Calculated properties

formula & space group & system & functional & remark & maximum zone-center phonon frequency (no LO-TO splitting) [cm⁻¹] \\
\hline
Sn$_{3}$Pb$_{5}$O$_{12}$ & P1 & +1% (001) biaxial strain, out-of-plane dimension fixed & DFT (r2SCAN) & without LO-TO splitting & 612 \\
MnCuN & P4/nmm & at 12 GPa & hybrid DFT (HSE06) & doubtful: it relaxed to a cell whose proportions differ from the given one's by over 8%; without LO-TO splitting & 633 \\